DFT results

| crystal | space group | case | theory | remark | result |
|---|---|---|---|---|---|
| the gas-phase dissociative electron attachment e⁻ + CH2NHMe → NHMe⁻ + CH2 | - | parent molecule: methylaminomethyl radical | B2GP-PLYP-D3(BJ)//ωB97X-D3(BJ) | not checked against measurements | 0 K thermochemical limit for the reaction 3.84 eV |
| Si2N2O | Cmc21 | vacancy of O, in its lowest form at each charge | hybrid DFT (HSE06) | not checked against measurements | (0/-1) acceptor level above the valence band 5.72 eV; pressure derivative of the (0/-1) level position above the valence-band maximum 22 meV/GPa; pressure coefficient of E<sub>C</sub> − ε(0/-1) 36 meV/GPa |
| Sn_In + H near the a-Al<sub>2</sub>O<sub>3</sub>/bixbyite-In<sub>2</sub>O<sub>3</sub>(001) interface | - | in bixbyite In<sub>2</sub>O<sub>3</sub>, 0.9 Å from interface 1 | HISS | one site in one model; not checked against measurements | passivation reaction energy E<sub>r</sub> w.r.t. molecular H<sub>2</sub>, with the Fermi level midway between the VBM and CBM of In<sub>2</sub>O<sub>3</sub> in the bixbyite structure (negative values exothermic) -1.71 eV |
| F in place of one Ir atom 1.8 Å below the Ir(100) surface | - | - | rev-vdW-DF2 | the real surface reconstructs, unlike this one | F z-coordinate relative to the top atoms of the clean slab (positive towards vacuum) -2.36 Å; shift of F from its lattice site 0.58 Å; distance from the fluorine atom to its nearest iridium neighbor 2.31 Å; Bader charge on F -0.63 e; maximum host-atom displacement Δr<sub>max</sub> 0.12 Å |
| dipolar dissociation (DD) channel e⁻ + BCl<sub>2</sub>(OSiH<sub>3</sub>) → Cl⁻ + [BCl(OSiH<sub>3</sub>)]⁺ + e⁻ (gas phase) | - | - | PBE0-D3(BJ)//ωB97X-D3(BJ) | not checked against measurements | 0 K thermochemical limit for the reaction 8.03 eV |
| initially clean a-HfO<sub>2</sub> with substitutional S_O at an areal density of 5.0 nm⁻² | - | reaction O(surface) + H2S(g) → S(surface) + H2O(g), in-plane supercell area: 1.20 nm2 | HSE06//r2SCAN+rVV10 | not checked against measurements; a rebuilt layer, which a real surface needn't reach; one patch of a glass that a learned potential made | average reaction energy from zero to this coverage 0.09 eV; mean energy of reaction for raising the coverage from 2.5 per nm² to this value 0.40 eV |
| (0001) surface of 4H-SiC with every top-layer Si atom terminated by a single OH | - | F atom (bonded to B; accepting an H bond from O; one of 2 alike) of intact adsorbed BF3, surface coverage 1.02 nm⁻² | r2SCAN on r2SCAN+rVV10 geometries | an idealized termination | net Bader charge of the fluorine atom in the ground state -0.84 e; F Bader charge (core-hole state, incl. hole charge) -0.02 e; increase in the adsorbate's Bader electron population with the core hole (an overestimate of the charge transfer) 0.11 |
| Ge(111), with one Cl on each top Ge atom | - | etch step (*Ge)GeCl3 + HCl(g) → *GeH + GeCl4(g) (HCl breaking the last Ge-Ge back bond; once the site has reacted with 2 HCl), 1.25 nm² cell | r2SCAN+rVV10 | not checked against measurements; includes the strain of a crowded layer | adsorption energy E<sub>ads</sub> prior to reaction, with negative values for exothermic adsorption -0.18 eV |
| isolated neutral P–La atom pair | - | lowest state found, head-on (180° c.m. scattering), c.m. energies | scalar-relativistic MP2 | not checked against measurements | distance of closest approach at 1 eV 1.843 Å; distance of closest approach at 30 eV 1.409 Å; distance of closest approach at 100 eV 1.121 Å; distance of closest approach at 300 eV 0.829 Å; distance of closest approach at 1000 eV 0.574 Å |
| wurtzite gallium nitride | P6<sub>3</sub>mc, hexagonal | Co at the Ga position (Co<sub>Ga</sub>), net magnetization 5 μB (q = +1), 4 μB (q = 0) | HISS | such values missed their lab check | lattice relaxation energy in charge state +1, starting from the relaxed structure of charge state 0 0.41 eV; S (q = +1, from the q = 0 geometry) 6.9; effective harmonic phonon energy of the q = +1 potential energy curve in the +1/0 configuration coordinate diagram 49 meV; lattice relaxation energy in charge state 0, starting from the relaxed structure of charge state +1 0.44 eV; S (q = 0, from the q = +1 geometry) 7.2; effective harmonic phonon energy of the q = 0 potential energy curve in the +1/0 configuration coordinate diagram 52 meV |
| the reaction MoOI* → MoI* + O* on Si-terminated tetragonal MoSi2(112) | - | - | RPBE//rev-vdW-DF2 | - | activation barrier relative to the adsorbed reactant 1.07 eV |
| w-Al<sub>0.67</sub>Sc<sub>0.33</sub>N:La with La at 8.33% of cation sites | - | (0001) film, +3% biaxial strain, one Al<sub>28</sub>Sc<sub>16</sub>La<sub>4</sub>N<sub>48</sub> SQS | DFT (LDA) | not checked against measurements | static dielectric constant perpendicular to c at fixed strain 12.08; static dielectric constant along c at fixed strain 18.92 |
| hexagonal lanthana | - | Al at the La position (Al<sub>La</sub>), net magnetization 1 μB (q = +1), 0 μB (q = 0) | hybrid DFT (HSE06) | the host also self-traps holes; such energies were too low in their lab check | E<sub>opt</sub> (vertical), hole photoionization to the valence band from charge +1 1.88 eV |
| InGaZnO<sub>4</sub> in the amorphous phase | - | O atom (bonded to 1 In, 1 Ga and 1 Zn; 2.54 Å from the defect) at an O vacancy (charge 0; the missing O was bonded to 1 Ga and 2 Zn; nearest metals Zn at 1.6 Å, Ga at 1.7 Å, Zn at 1.8 Å, Zn at 2.7 Å and Zn at 3.3 Å) | LAK on r2SCAN geometries | such values missed their lab check; a learned potential made the glass | ¹⁷O quadrupole coupling C_Q (eQV_zz/h) 4.07 MHz |
| (2×1)-reconstructed Si(100) surface with one Si–OH and one Si–H per dimer, all Si–OH on the same side of the row | - | surface O atom (bonded to H and Si, and to In of the adsorbate; donating an H bond to O; level with the adsorbate-free surface's top heavy atom) beside intact adsorbed InMe3, surface coverage 0.85 nm⁻² | HSE06 ΔSCF on r2SCAN+rVV10 geometries | its lab check passed, but had no case like this | O 1s core ionization energy (relative to the vacuum level of the surface with no adsorbate, calibrated using one experimental peak) 536.79 eV |
| tantalum disilicide | P6<sub>2</sub>22, hexagonal | Pt at the Si position (Pt<sub>Si</sub>) | RPBE + defect scattering theory | not checked against measurements | average residual resistivity per at.% over crystal directions, dilute limit 59.1 μΩ cm per at.% |